First-principles data

1. clean RuO₂(110) surface with an adsorbed Fe_4 cluster, no reaction with the surface: r2SCAN+rVV10 (remark: this method missed its lab check; the slab's magnetism may be an artefact) energy of the heaped or upright form less the flat-lying form 1.18 eV
2. a 6-atom Re cluster on monolayer MoSe2, unreacted with the surface: rev-vdW-DF2 (remark: the same calculation in r2SCAN+rVV10 missed its lab check) energy of the heaped or upright form less the flat-lying form -2.87 eV
3. clean NiAl(110) surface with an adsorbed Nb_4 cluster, no reaction with the surface: RPBE (remark: the same calculation in r2SCAN+rVV10 missed its lab check) energy of the heaped or upright form less the flat-lying form 1.27 eV
4. a 6-atom Fe cluster on Rh(111), unreacted with the surface: r2SCAN+rVV10 (remark: this method missed its lab check; the slab's magnetism may be an artefact) energy of the heaped or upright form less the flat-lying form 0.75 eV
5. Mn_2 on clean Si(100)-p(2×2) with buckled dimers, no reaction with the surface: r2SCAN+rVV10 (remark: this method missed its lab check; may include a change of the surface itself; an atom lies within the surface) energy of the heaped or upright form less the flat-lying form 0.80 eV
6. a 3-atom Zn cluster on monolayer 1T-SnS2, unreacted with the surface: DFT (PBEsol) (remark: the same calculation in r2SCAN+rVV10 missed its lab check; the flat form isn't level) energy of the heaped or upright form less the flat-lying form 0.00 eV
7. supported W cluster (4 atoms) on clean TiO₂(110) in the rutile structure, no reaction with the surface: HSE06+D3(BJ)//r2SCAN+rVV10 (remark: the same calculation in r2SCAN+rVV10 missed its lab check; the program warned about an electronic state; depends on the slab's thickness) energy of the heaped or upright form less the flat-lying form 0.30 eV
8. Nb_2 cluster on the clean α-Al₂O₃(0001) surface, no reaction with the surface: HSE06+D3(BJ)//r2SCAN+rVV10 (remark: the same calculation in r2SCAN+rVV10 missed its lab check) energy of the heaped or upright form less the flat-lying form 0.60 eV
9. a 4-atom Mn cluster on hydroxylated monoclinic HfO2(-111), with 2.3 terminal OH and 2.3 bridging OH per nm², unreacted with the surface: r2SCAN+rVV10 (remark: this method missed its lab check; rests on an intact structure that is metastable against reacting with the surface) energy of the heaped or upright form less the flat-lying form 0.09 eV
10. Re4 on S-deficient monolayer MoS₂ (freestanding, one S vacancy per 16 top S sites), no reaction with the surface: r2SCAN+rVV10 (remark: this method missed its lab check; rests on an intact structure that is metastable against reacting with the surface; the flat form isn't level) energy of the heaped or upright form less the flat-lying form -1.53 eV
11. clean TiC(100) surface with an adsorbed Nb_6 cluster, no reaction with the surface: RPBE (remark: the same calculation in r2SCAN+rVV10 missed its lab check) energy of the heaped or upright form less the flat-lying form 0.99 eV
12. In_4/4H-SiC(0001) with each topmost Si atom capped by one H, no reaction with the surface: HSE06+D3(BJ)//r2SCAN+rVV10 (remark: the same calculation in r2SCAN+rVV10 missed its lab check; a larger cell may hold a lower, longer shape) energy of the heaped or upright form less the flat-lying form 0.72 eV
13. a 4-atom Mg cluster on Pt(111), unreacted with the surface: r2SCAN+rVV10 (remark: this method missed its lab check; the program warned about an electronic state) energy of the heaped or upright form less the flat-lying form 2.41 eV
14. Nb_3 on clean Ge(100)-p(2×2) with buckled dimers, no reaction with the surface: DFT (PBEsol) (remark: the same calculation in r2SCAN+rVV10 missed its lab check; may include a change of the surface itself; an atom lies within the surface; the program warned about an electronic state; the flat form isn't level) energy of the heaped or upright form less the flat-lying form 0.06 eV
15. 6-atom Zn cluster on bare β-Si₃N₄(0001), no reaction with the surface: rev-vdW-DF2 (remark: the same calculation in r2SCAN+rVV10 missed its lab check; the surface is metastable, as it has a lower form; the flat form isn't level) energy of the heaped or upright form less the flat-lying form 0.63 eV
16. In_5 cluster on 1L-MoTe₂, no reaction with the surface: rev-vdW-DF2 (remark: the same calculation in r2SCAN+rVV10 missed its lab check) energy of the heaped or upright form less the flat-lying form 0.09 eV
17. a 2-atom Bi cluster on bare GaAs(110), unreacted with the surface: HSE06+D3(BJ)//r2SCAN+rVV10 (remark: the same calculation in r2SCAN+rVV10 missed its lab check) energy of the heaped or upright form less the flat-lying form 1.10 eV
18. clean TaC(100) surface with an adsorbed Bi_4 cluster, no reaction with the surface: RPBE (remark: the same calculation in r2SCAN+rVV10 missed its lab check) energy of the heaped or upright form less the flat-lying form 0.51 eV
19. cluster of 4 Pd atoms on bare CoSi₂(111) ending in Si-Co-Si, no reaction with the surface: r2SCAN+rVV10 (remark: this method missed its lab check) energy of the heaped or upright form less the flat-lying form 3.46 eV
20. cluster of 4 cobalt atoms on a bare (10-10)-oriented wurtzite ZnO substrate, no reaction with the surface: DFT (PBEsol) (remark: the same calculation in r2SCAN+rVV10 missed its lab check; rests on an intact structure that is metastable against reacting with the surface; the flat form isn't level) energy of the heaped or upright form less the flat-lying form 0.10 eV
21. Mn_3 on α-cristobalite SiO₂(101) with 4.9 F/nm², no reaction with the surface: r2SCAN+rVV10 (remark: this method missed its lab check; the flat form isn't level) energy of the heaped or upright form less the flat-lying form -0.70 eV
22. Zn_3 cluster on the bare (0001) surface of θ-TaN with Ta as the outermost layer, no reaction with the surface: r2SCAN+rVV10 (remark: this method missed its lab check; the program warned about an electronic state; the slab's magnetism may be an artefact; the heaped form may be barely stable, or a saddle) energy of the heaped or upright form less the flat-lying form 1.51 eV
23. W_6 cluster on the clean α-MoO₃(010) surface, no reaction with the surface: r2SCAN+rVV10 (remark: this method missed its lab check; may include a change of the surface itself; an atom lies within the surface; rests on an intact structure that is metastable against reacting with the surface; the flat form may be barely stable, or a saddle; the flat form isn't level) energy of the heaped or upright form less the flat-lying form -1.65 eV
24. Pd_5 on W(110)-(2×1)-O (0.5 ML, threefold hollow sites), no reaction with the surface: r2SCAN+rVV10 (remark: this method missed its lab check; a larger cell may hold a lower, longer shape; rests on an intact structure that is metastable against reacting with the surface; the flat form isn't level) energy of the heaped or upright form less the flat-lying form 0.96 eV